First-principles data

When WTaC2 (space group C2/m) (-2.25% biaxial strain in the (001) plane) is calculated with DFT-PBEsol, the maximum first-shell W–neighbour separation r_max is 2.301 Å and the (001) out-of-plane strain is 1.871 %.

When W6Nb (space group Fmmm) (-1% uniaxial strain along [100]) is calculated with DFT-PBEsol, the maximum first-shell W–neighbour separation r_max is 3.224 Å and the average lateral strain is 0.272 %.

We ran DFT-PBEsol on WPtPd (space group Imm2) (-2.4% biaxial strain in the (001) plane) and found that its maximum first-shell W–neighbour separation r_max is 2.825 Å and its (001) out-of-plane strain is 1.908 %.

When WC3O8 (space group C2) (at 8 GPa) is calculated with DFT-PBEsol, the maximum first-shell W–neighbour separation r_max is 1.981 Å and the relative volume variation is -5.862 %.

When ordered W0.75Mo0.25Si2 (space group P2/m) (+2.4% uniaxial strain along [001]) is calculated with DFT-PBEsol, the maximum first-shell W–neighbour separation r_max is 2.671 Å and the average lateral strain is -0.352 %.

When ordered W0.5Mo1.5N (space group Imm2) is calculated with DFT-PBEsol, the maximum first-shell W–neighbour separation r_max is 2.105 Å.

We ran DFT-PBE on WGeSi (space group Cm) (-1% biaxial strain in the (001) plane) and found that its maximum first-shell W–neighbour separation r_max is 2.787 Å and its (001) out-of-plane strain is 0.428 %.

We ran PBE+D3(BJ) on MoW3Se4Te4 (space group Pmm2) (-3% uniaxial strain along [001]) and found that its maximum first-shell W–neighbour separation r_max is 2.709 Å and its average lateral strain is 0.623 %.

When WHfO4 (space group Cmmm) is calculated with DFT-r2SCAN, the maximum first-shell W–neighbour separation r_max is 2.054 Å.

We ran DFT-PBE on TiWO4 (space group Cmmm) (+1% biaxial strain in the (010) plane) and found that its maximum first-shell W–neighbour separation r_max is 2.036 Å and its (010) out-of-plane strain is -0.414 %.

We ran DFT-PBEsol on ReW3 (space group P2/m) (+2% biaxial strain in the (001) plane) and found that its maximum first-shell W–neighbour separation r_max is 2.774 Å and its (001) out-of-plane strain is -1.634 %.

We ran DFT-PBEsol on WTiO5 (space group Amm2) (+2.4% biaxial strain in the (001) plane) and found that its maximum first-shell W–neighbour separation r_max is 1.979 Å and its (001) out-of-plane strain is -1.428 %.